| formula | symmetry | system | theory | remark | result |
|---|---|---|---|---|---|
| Y$_2$Fe$_3$Al | P6$_3$/mmc | (10$\bar{1}$0)-oriented surface, film 13.4 angstroms in thickness | r2SCAN | - | surface energy 1.24 J/m2 |
| Li$_2$CaAg$_2$P$_2$ | R$\bar{3}$m | - | PBEsol | - | volume 16.8 Å³/atom |
| At | Cmce | sheet, 1 layer | HSE06+D3 | - | calculated smallest direct gap 1.698 eV |
| ordered PtS$_{1.5}$Se$_{0.5}$ | P2$_1$/m | freestanding sheet, 2-layer slab | LDA | - | electron affinity 4.93 eV |
| Cd$_2$HgO$_3$ | R$\bar{3}$m | (11$\bar{2}$0)-oriented surface, film 3.4 angstroms in thickness | HISS+SOC | - | ionization energy 6.74 eV |
| SnGe | P-4m2 | Sb substituting for Ge (next to 2 Ge and 2 Sn), 1 in 16 | BEEF-vdW | - | density of states within about 0.4 eV of the Fermi level 0.171 states/eV per atom |
| MgYSc2Zn4 | R-3m | - | r2SCAN+D3(BJ)-ATM+SOC | doubtful: it includes the strain energy of another functional's geometry | energy of formation -0.34 eV/atom |
| TaW3S7Te | P1 | - | r2SCAN+D3(BJ) | - | lattice constant a 3.255 Å; lattice constant b 5.624 Å; lattice constant c 12.99 Å |
| Co$_2$ZrSi$_2$ | I4/mmm | magnesium-on-cobalt substitution (MgCo), 1 of 10 replaced | r2SCAN+rVV10 | - | substitution energy 2.28 eV |
| Nb2AlC MAX phase | P63/mmc | Bi substituting for Nb, 1 in 16 | HSE12s | - | density of states within about 0.4 eV of the Fermi level 0.320 states/eV per atom |
| RuSbS | P21 | - | PBEsol | - | volume 18.1 Å³/atom |
| ScNiSn | F$\bar{4}$3m | - | mBEEF | doubtful: it includes the strain energy of another functional's geometry | energy of formation -0.70 eV/atom |